[DFT (PBEsol)] AlBNP (11-20) surface in No. 156, t_film = 6.3 Å (remark: doubtful: it includes the strain energy of another functional's geometry): γ_surf = 1.43 J/m^2
[DFT (PBE)] D1a WNi₄ (001) surface, t_film = 3.6 Å: γ_surf = 2.62 J/m^2
[r2SCAN meta-GGA] In₅P₃As₂ (11-20) surface in No. 160, t_film = 6.4 Å (remark: doubtful: it includes the strain energy of another functional's geometry): γ_surf = 0.69 J/m^2
[SevenNet-0 (machine-learned potential)] CuSnO₂ (100) surface in No. 107, t_film = 5.8 Å: γ_surf = 0.56 J/m^2
[DFT (PBEsol)] HfMoSi in Pnma, (010) surface, 6.9 Å film: γ_surf = 2.83 J/m^2
[DFT (PBEsol)] ZrS₂ (001) surface in No. 14, t_film = 12.4 Å: γ_surf = 0.91 J/m^2
[DFT (PBEsol)] high-temperature clinoenstatite (MgSiO3) in C2/c, (001) surface, 4.9 Å film: γ_surf = 1.09 J/m^2
[DFT (PBE)] alpha-NaS in P-62m, (10-10) surface, 4.4 Å film: γ_surf = 0.38 J/m^2